First-principles data

With revPBE+D3, we obtain for scheelite SrWO₄ an ω_max(Γ) with LO-TO splitting of 905 1/cm.

Calculations on wurtzite InN with HSEsol yield an ω_max(Γ) with LO-TO splitting of 625 1/cm. Measurements on InN (P63mc) find a zone-centre LO phonon of 593 cm⁻¹ (wurtzite, 300 K, E1, Raman scattering).

With rev-vdW-DF2, we obtain for AlTi4N3 in P63/mmc (remark: the same as without the splitting, since it is a metal in rev-vdW-DF2) an ω_max(Γ) with LO-TO splitting of 611 1/cm.

With BLYP, we obtain for Cu2ZnSnSe4 in I-42m (remark: the same as without the splitting, since it is a metal in BLYP) an ω_max(Γ) with LO-TO splitting of 198 1/cm.

Calculations on gahnite (ZnAl₂O₄) with B3LYP yield an ω_max(Γ) with LO-TO splitting of 824 1/cm.

With r2SCAN0, we obtain for rocksalt KCl an ω_max(Γ) with LO-TO splitting of 211 1/cm and a longitudinal-optical (LO) phonon frequency at the Brillouin zone center of 211 1/cm. As measured, KCl (Fm-3m) has a zone-centre LO phonon of 211 cm⁻¹ (at 77 or 295 K).

Calculations on rutile ZnF₂ in P4₂/mnm, no. 136 with PBEsol, harmonic, on the crystal relaxed again in that yield an ω_max(Γ) with LO-TO splitting of 504 1/cm.

Calculations on ferroelectric NaNO₂ with RPBE yield an ω_max(Γ) with LO-TO splitting of 1298 1/cm.

Calculations on carobbiite (KF) with HSE06+D3 yield an ω_max(Γ) with LO-TO splitting of 335 1/cm and a longitudinal-optical (LO) phonon frequency at the Brillouin zone center of 335 1/cm. When KF (Fm-3m) is measured, the zone-centre LO phonon is 326 cm⁻¹ (cubic).

Calculations on Ba3V2O8 in R-3m with revPBE yield an ω_max(Γ) with LO-TO splitting of 891 1/cm.

With r2SCAN, we obtain for wurtzite ZnO in P6₃mc, no. 186 an ω_max(Γ) with LO-TO splitting of 569 1/cm. As measured, ZnO (P63mc) has a zone-centre LO phonon of 583 cm⁻¹ (wurtzite, E1, bulk, Raman).

Calculations on chalcopyrite CuFeS₂ with HSE06+D3 (remark: D3 may have made this false) yield an ω_max(Γ) with LO-TO splitting of 415 1/cm.

With PBE0, we obtain for tetragonal BaMoO₄ an ω_max(Γ) with LO-TO splitting of 938 1/cm.

With r2SCAN+D4, we obtain for diamond-cubic Ge in Fd-3m an ω_max(Γ) with LO-TO splitting of 300 1/cm. When Ge (Fd-3m) is measured, the zone-centre LO phonon is 9 THz (cubic).

Calculations on cubic ZrO₂ with B3LYP yield an ω_max(Γ) with LO-TO splitting of 667 1/cm and a longitudinal-optical (LO) phonon frequency at the Brillouin zone center of 667 1/cm. Measurements on it find a zone-centre LO phonon of 680 cm⁻¹ (fluorite).

With r2SCAN+D4, we obtain for scheelite-type CaWO₄ an ω_max(Γ) with LO-TO splitting of 926 1/cm.

With r2SCAN+rVV10, we obtain for cubic SrF2 in Fm-3m an ω_max(Γ) with LO-TO splitting of 394 1/cm and a longitudinal-optical (LO) phonon frequency at the Brillouin zone center of 394 1/cm. In the lab, SrF2 (Fm-3m) shows a zone-centre LO phonon of 375 cm⁻¹.

With PBEsol, harmonic, on the crystal relaxed again in that, we obtain for anatase TiO2 in I41/amd an ω_max(Γ) with LO-TO splitting of 841 1/cm.

Calculations on B1 MgO with r2SCAN0 yield an ω_max(Γ) with LO-TO splitting of 747 1/cm and a longitudinal-optical (LO) phonon frequency at the Brillouin zone center of 747 1/cm. In experiments on it, the zone-centre LO phonon is 718 cm⁻¹ (NaCl type).

With vdW-DF2, we obtain for Cs₂SnI₆ in Fm3̄m, no. 225 (remark: the same as without the splitting, since it is a metal in vdW-DF2) an ω_max(Γ) with LO-TO splitting of 126 1/cm.

With HSE06, we obtain for halite (NaCl) an ω_max(Γ) with LO-TO splitting of 254 1/cm and a longitudinal-optical (LO) phonon frequency at the Brillouin zone center of 254 1/cm. In the lab, it shows a zone-centre LO phonon of 264 cm⁻¹ (cubic).

With revPBE, we obtain for 3R-CuFeO₂ an ω_max(Γ) with LO-TO splitting of 607 1/cm.

With r2SCAN, harmonic, we obtain for chalcopyrite ZnSnP₂ in I4̄2d, no. 122 an ω_max(Γ) with LO-TO splitting of 360 1/cm.

With revPBE, we obtain for α-MoO₃ (remark: it relaxed far from the starting structure) an ω_max(Γ) with LO-TO splitting of 1017 1/cm.

With BLYP, we obtain for Ti₂InC in P6₃/mmc, no. 194 (remark: the same as without the splitting, since it is a metal in BLYP) an ω_max(Γ) with LO-TO splitting of 583 1/cm.

With HSEsol, we obtain for clausthalite (PbSe) an ω_max(Γ) with LO-TO splitting of 148 1/cm and a longitudinal-optical (LO) phonon frequency at the Brillouin zone center of 148 1/cm. In the lab, PbSe (Fm-3m) shows a zone-centre LO phonon of 133 cm⁻¹ (NaCl type, 300 K).

Calculations on rocksalt SrO in Fm3̄m, no. 225 with r2SCAN0 yield an ω_max(Γ) with LO-TO splitting of 489 1/cm and a longitudinal-optical (LO) phonon frequency at the Brillouin zone center of 489 1/cm. Experiment gives SrO (Fm-3m) a zone-centre LO phonon of 487 cm⁻¹ (approximate, from high-frequency cut-off, second-order Raman).

With B3LYP, we obtain for KLuW2O8 in C2/c an ω_max(Γ) with LO-TO splitting of 945 1/cm.

With B3LYP, we obtain for double perovskite Ba2MgWO6 in Fm-3m an ω_max(Γ) with LO-TO splitting of 803 1/cm.

Calculations on C in Fd-3m with BEEF-vdW (remark: the same as without the splitting, since it has no polar mode) yield an ω_max(Γ) with LO-TO splitting of 1299 1/cm. In the lab, it shows a zone-centre LO phonon of 1332.5 cm⁻¹ (diamond, TO and LO equal, Raman).

With r2SCAN, we obtain for zincblende GaAs in F4̄3m, no. 216 an ω_max(Γ) with LO-TO splitting of 287 1/cm and a longitudinal-optical (LO) phonon frequency at the Brillouin zone center of 287 1/cm. Experimentally, it has a zone-centre LO phonon of 35.5 meV (300 K, Raman scattering).

With r2SCAN+U, harmonic, we obtain for magnetite (Fe₃O₄) in Fd3̄m, no. 227 (remark: with Born charges and ε∞ in PBEsol+U) an ω_max(Γ) with LO-TO splitting of 681 1/cm.